First-principles data

r²SCAN predicts that Zr4CN3 (space group R-3m, #166) has a spin polarization P of the electric current (P < 0 for minority spin) of 0.00 %, a minimum plasma frequency over all directions of 5.97 eV, a plasma frequency maximized over polarization directions of 7.26 eV, a ρλ of 9.6 10⁻¹⁶ Ω m², a ρλ along the best axis of 8.6 10⁻¹⁶ Ω m² and a ρλ along the worst axis of 12.2 10⁻¹⁶ Ω m².
r²SCAN predicts that hexagonal WC has a spin polarization P of the electric current (P < 0 for minority spin) of 0.00 %, a minimum plasma frequency over all directions of 3.15 eV, a plasma frequency maximized over polarization directions of 3.16 eV, a ρλ of 28.1 10⁻¹⁶ Ω m², a ρλ along the best axis of 26.7 10⁻¹⁶ Ω m² and a ρλ along the worst axis of 31.2 10⁻¹⁶ Ω m².
r²SCAN predicts that Pt3Si2 (space group Cmcm, #63) has a spin polarization P of the electric current (P < 0 for minority spin) of 0.00 %, a minimum plasma frequency over all directions of 4.34 eV, a plasma frequency maximized over polarization directions of 7.19 eV, a ρλ of 13.0 10⁻¹⁶ Ω m², a ρλ along the best axis of 8.3 10⁻¹⁶ Ω m² and a ρλ along the worst axis of 20.2 10⁻¹⁶ Ω m².
r²SCAN gives Sc3Te2S2 (space group C2/m, #12) a spin polarization P of the electric current (P < 0 for minority spin) of 0.00 %, a minimum plasma frequency over all directions of 2.16 eV, a plasma frequency maximized over polarization directions of 3.56 eV, a ρλ of 31.9 10⁻¹⁶ Ω m², a ρλ along the best axis of 19.9 10⁻¹⁶ Ω m² and a ρλ along the worst axis of 51.4 10⁻¹⁶ Ω m².
r²SCAN gives A15 Nb3Te a spin polarization P of the electric current (P < 0 for minority spin) of 0.00 %, a minimum plasma frequency over all directions of 4.61 eV, a plasma frequency maximized over polarization directions of 4.61 eV, a ρλ of 12.8 10⁻¹⁶ Ω m², a ρλ along the best axis of 12.8 10⁻¹⁶ Ω m² and a ρλ along the worst axis of 12.8 10⁻¹⁶ Ω m².
r²SCAN predicts that V2TiC (space group Cmcm, #63) has a spin polarization P of the electric current (P < 0 for minority spin) of 0.00 %, a minimum plasma frequency over all directions of 2.64 eV, a plasma frequency maximized over polarization directions of 3.59 eV, a ρλ of 13.1 10⁻¹⁶ Ω m², a ρλ along the best axis of 10.3 10⁻¹⁶ Ω m² and a ρλ along the worst axis of 21.0 10⁻¹⁶ Ω m².
r²SCAN gives Ti2Nb3 (space group I4/mmm) a spin polarization P of the electric current (P < 0 for minority spin) of 0.00 %, a minimum plasma frequency over all directions of 3.29 eV, a plasma frequency maximized over polarization directions of 4.92 eV, a ρλ of 8.3 10⁻¹⁶ Ω m², a ρλ along the best axis of 6.8 10⁻¹⁶ Ω m² and a ρλ along the worst axis of 14.5 10⁻¹⁶ Ω m².
r²SCAN gives Na2LiAu4 (space group R-3m) a spin polarization P of the electric current (P < 0 for minority spin) of 0.00 %, a minimum plasma frequency over all directions of 4.14 eV, a plasma frequency maximized over polarization directions of 4.15 eV, a ρλ of 30.8 10⁻¹⁶ Ω m², a ρλ along the best axis of 29.8 10⁻¹⁶ Ω m² and a ρλ along the worst axis of 32.9 10⁻¹⁶ Ω m².
r2SCAN+rVV10 gives In5ZnS8 (space group F-43m, #216) a spin polarization P of the electric current (P < 0 for minority spin) of 0.00 %, a square root of the Fermi-surface average of v_F² of 6.17 10⁵ m/s, a minimum plasma frequency over all directions of 2.95 eV, a ρλ of 35.1 10⁻¹⁶ Ω m², a ρλ along the best axis of 35.1 10⁻¹⁶ Ω m² and a ρλ along the worst axis of 35.1 10⁻¹⁶ Ω m².
r²SCAN predicts that ordered W0.25Mo0.75 (space group Fm-3m, #225) has a spin polarization P of the electric current (P < 0 for minority spin) of 0.00 %, a minimum plasma frequency over all directions of 7.37 eV, a plasma frequency maximized over polarization directions of 7.37 eV, a ρλ of 7.8 10⁻¹⁶ Ω m², a ρλ along the best axis of 7.8 10⁻¹⁶ Ω m² and a ρλ along the worst axis of 7.8 10⁻¹⁶ Ω m².
r²SCAN gives Cu6KP2 (space group P4/mmm, #123) a spin polarization P of the electric current (P < 0 for minority spin) of 0.00 %, a minimum plasma frequency over all directions of 1.27 eV, a plasma frequency maximized over polarization directions of 5.58 eV, a ρλ of 15.7 10⁻¹⁶ Ω m², a ρλ along the best axis of 10.8 10⁻¹⁶ Ω m² and a ρλ along the worst axis of 209.0 10⁻¹⁶ Ω m².
r2SCAN+rVV10 predicts that Co2BaN2 (space group I4/mcm, #140) has a spin polarization P of the electric current (P < 0 for minority spin) of 0.00 %, a square root of the Fermi-surface average of v_F² of 3.53 10⁵ m/s, a minimum plasma frequency over all directions of 0.72 eV, a ρλ of 47.1 10⁻¹⁶ Ω m², a ρλ along the best axis of 34.6 10⁻¹⁶ Ω m² and a ρλ along the worst axis of 166.3 10⁻¹⁶ Ω m².
r²SCAN gives IrCaB (space group Pnma, #62) a spin polarization P of the electric current (P < 0 for minority spin) of 0.00 %, a minimum plasma frequency over all directions of 1.53 eV, a plasma frequency maximized over polarization directions of 5.55 eV, a ρλ of 18.4 10⁻¹⁶ Ω m², a ρλ along the best axis of 8.3 10⁻¹⁶ Ω m² and a ρλ along the worst axis of 96.7 10⁻¹⁶ Ω m².
r2SCAN+rVV10 predicts that Pd5Te (space group C2/m, #12) has a spin polarization P of the electric current (P < 0 for minority spin) of 0.00 %, a square root of the Fermi-surface average of v_F² of 3.79 10⁵ m/s, a minimum plasma frequency over all directions of 2.94 eV, a ρλ of 16.5 10⁻¹⁶ Ω m², a ρλ along the best axis of 13.5 10⁻¹⁶ Ω m² and a ρλ along the worst axis of 22.2 10⁻¹⁶ Ω m².
r²SCAN gives In2Ag3Ba2 (space group Cmcm, #63) a spin polarization P of the electric current (P < 0 for minority spin) of 0.00 %, a minimum plasma frequency over all directions of 2.85 eV, a plasma frequency maximized over polarization directions of 3.53 eV, a ρλ of 25.1 10⁻¹⁶ Ω m², a ρλ along the best axis of 22.5 10⁻¹⁶ Ω m² and a ρλ along the worst axis of 28.5 10⁻¹⁶ Ω m².
r2SCAN+rVV10 predicts that Co3TaSc2 (space group P-3m1, #164) has a spin polarization P of the electric current (P < 0 for minority spin) of 59 %, a square root of the Fermi-surface average of v_F² of 4.73 10⁵ m/s, a minimum plasma frequency over all directions of 3.68 eV, a ρλ of 17.8 10⁻¹⁶ Ω m², a ρλ along the best axis of 16.7 10⁻¹⁶ Ω m² and a ρλ along the worst axis of 18.3 10⁻¹⁶ Ω m².
r2SCAN+rVV10 predicts that Ru2CeSi2 (space group I4/mmm, #139) has a spin polarization P of the electric current (P < 0 for minority spin) of -48 %, a square root of the Fermi-surface average of v_F² of 3.30 10⁵ m/s, a minimum plasma frequency over all directions of 2.70 eV, a ρλ of 18.0 10⁻¹⁶ Ω m², a ρλ along the best axis of 12.0 10⁻¹⁶ Ω m² and a ρλ along the worst axis of 24.0 10⁻¹⁶ Ω m².
r²SCAN predicts that WGe2 (space group Pnma, #62) has a spin polarization P of the electric current (P < 0 for minority spin) of 0.00 %, a minimum plasma frequency over all directions of 1.47 eV, a plasma frequency maximized over polarization directions of 1.81 eV, a ρλ of 73.6 10⁻¹⁶ Ω m², a ρλ along the best axis of 58.7 10⁻¹⁶ Ω m² and a ρλ along the worst axis of 87.1 10⁻¹⁶ Ω m².
r²SCAN predicts that CsBa2Bi2O7 (space group I4mm) has a spin polarization P of the electric current (P < 0 for minority spin) of 0.00 %, a minimum plasma frequency over all directions of 0.04 eV, a plasma frequency maximized over polarization directions of 2.94 eV, a ρλ of 64.8 10⁻¹⁶ Ω m², a ρλ along the best axis of 43.2 10⁻¹⁶ Ω m² and a square root of the Fermi-surface average of v_F² of 5.80 10⁵ m/s.